Calculated properties

compound & space group & case & theory & result \\
\hline
DyLuIr$_6$B$_4$ & #191 & superlattice period 1 + 1 & PET-OMat-S (machine-learned potential) & elastic constant C44 126.9 GPa; Poisson's ratio (Hill average) 0.298; longitudinal speed of sound in a polycrystal 5.082 km/s; transverse speed of sound in a polycrystal 2.728 km/s; elastic Debye temperature 381.3 K \\
Hf2Co4SiGe & P4/mmm & 1 + 1 superlattice & PBEsol & density of states within about 0.4 eV of the Fermi level 0.775 states/eV per atom \\